crystal	space group	theory	ΔHf [eV/atom]
Al7Cu6Co	P2/m, #10	DFT (r2SCAN)	-0.3
CdBeSe2	I-42d, #122	hybrid DFT (HSE06)	-0.8